r2SCAN gives La2MgIr4Sb3 (P-4m2) an energy of formation of -0.76 eV per atom.
r2SCAN+rVV10 gives KPu2Cl6 (P-31m) an energy of formation of -2.40 eV per atom.
r2SCAN gives Ti2VIn (P4/mmm) an energy of formation of -0.19 eV per atom.
r2SCAN predicts that Sc2MgPd3 (P-3m1) has an energy of formation of -0.86 eV per atom.
r2SCAN gives Na2TiV2Se6 (P-1) an energy of formation of -1.20 eV per atom.
r2SCAN+rVV10 gives Cs2SrU3Se8 (R3m) an energy of formation of -1.66 eV per atom.
r2SCAN gives Sc2Pt3In2 (C2/m) an energy of formation of -0.93 eV per atom.
r2SCAN gives Ni2RhIr3 (C2/c) an energy of formation of 0.01 eV per atom.